According to HSE06 on r²SCAN geometries, undissociated screw dislocation with interstitial Na at its core, in cubic silicon carbide (F-43m) (Burgers vector 1/2⟨110⟩, line along ⟨110⟩, core structure: glide set, reconstructed with a double period, one defect per 12.3 Å of line) (remark: the same calculation in r2SCAN missed its lab check in Si) has a segregation energy to the dislocation for charge state +1, sign chosen so that positive means attraction of 3.22 eV.
According to HSE06 on r²SCAN geometries, the V_P defect at the pure-edge Lomer dislocation with P core in cubic indium phosphide (F-43m) (Burgers vector 1/2⟨110⟩, line along ⟨110⟩, glide plane (001), core structure: 5/7 ring, one defect per 16.7 Å of line) (remark: the same calculation in r2SCAN missed its lab check in Si; includes the potential of a charged line, which depends on the cell; the crystal between the cell's cores is strongly sheared) has a segregation energy to the dislocation for charge state +1, sign chosen so that positive means attraction of 1.24 eV.
At the DFT (r2SCAN) level, Ru_Si at the extrinsic Frank partial in cubic silicon (Fd-3m) (Burgers vector 1/3⟨111⟩, line along ⟨110⟩, fault plane (111), core structure: 5/7 ring, with every atom fourfold, one defect per 15.4 Å of line) (remark: this method missed its lab check) shows a binding energy to the dislocation (positive = attractive) at a Fermi level 0.16 eV above the VBM of 0.99 eV and a binding energy to the dislocation (positive = attractive) at a Fermi level 0.42 eV above the VBM of 0.99 eV.
According to HSE06 on r²SCAN geometries, Ag_Ge at the 90° Shockley partial in cubic germanium (Fd-3m) (Burgers vector 1/6⟨112⟩, line along ⟨110⟩, glide plane (111), core structure: glide set, with the double-period reconstruction, one defect per 16.1 Å of line) (remark: the same calculation in r2SCAN missed its lab check in Si; an electronic state is unsure) has a binding energy to the dislocation (positive = attractive) at a Fermi level 0.04 eV above the VBM of 1.21 eV and a binding energy to the dislocation (positive = attractive) at a Fermi level 0.61 eV above the VBM of 1.36 eV.
According to DFT (r2SCAN), cadmium on the boron sublattice at the As-core 30° Shockley partial dislocation in cubic boron arsenide (F-43m) (Burgers vector 1/6⟨112⟩, line along ⟨110⟩, glide plane (111), core structure: glide set, with its core atoms paired along the line, one defect per 13.5 Å of line) (remark: this method missed its lab check in Si) has a segregation energy to the dislocation for charge state 0, sign chosen so that positive means attraction of 1.65 eV.
According to DFT (r2SCAN), Be_i at the core of the mixed threading dislocation with b = 1/3⟨11-23⟩ in hexagonal gallium nitride (P63mc) (b = 1/3⟨11-23⟩, line direction [0001], slip plane (1-100), lowest-energy core found, one defect every 10.4 Å along the line) (remark: this method missed its lab check in Si; may not be converged with the cell's size) has a segregation energy to the dislocation for charge state +2, sign chosen so that positive means attraction of 3.57 eV.
According to DFT (r2SCAN), Ga-site C at the Ga-core Frank partial dislocation of vacancy character in cubic gallium arsenide (F-43m) (partial with b = 1/3⟨111⟩ bounding a (111) stacking fault, ξ ∥ ⟨110⟩, lowest-energy core of those found, 1 defect per 16.0 Å of line length) (remark: this method missed its lab check in Si) has a segregation energy to the dislocation for charge state 0, sign chosen so that positive means attraction of 1.86 eV.
At the HSE06 on r²SCAN geometries level, Mg_i at the core of the mixed threading dislocation with b = 1/3⟨11-23⟩ in hexagonal aluminum nitride (P63mc) (b = 1/3⟨11-23⟩, line direction [0001], slip plane (1-100), lowest-energy core found, one defect every 10.0 Å along the line) (remark: the same calculation in r2SCAN missed its lab check in Si; the core shifts or is rebuilt, so it depends on the defects' spacing; may not be converged with the cell's size) shows a binding energy to the dislocation (positive = attractive) at a Fermi level 1.35 eV above the VBM of 3.60 eV and a binding energy to the dislocation (positive = attractive) at a Fermi level 4.15 eV above the VBM of 9.12 eV.